Calculated properties

PBEsol + Boltzmann transport with a constant mean free path gives monoclinic SrHg2Sn2 (C2/m) (r2SCAN structure, axes b < c < a) (remark: the same calculation in r2SCAN missed its lab check; a component's sign depends on the scattering that is assumed) an orientationally averaged weak-field ordinary Hall coefficient at 295 K of -5.37 ×10⁻¹⁰ m³/C.